Computed values

Ta(NH3)Cl4 adsorbed on the N-terminated (10-11) surface of ε-TaN | rev-vdW-DF2 (remark: some starts fell apart, so it may be short-lived) | shortest adsorbate-to-substrate Ta–N bond distance: 2.13 angstrom | nearest-neighbour distance from adsorbate Ta to surface Ta: 2.92 angstrom | shortest adsorbate-to-substrate Cl–Ta bond distance: 2.46 angstrom | maximum Ta–Cl bond distance in the adsorbate: 2.63 angstrom | intra-adsorbate Ta–N bond length: 2.33 angstrom | intra-adsorbate N–H bond length: 1.02 angstrom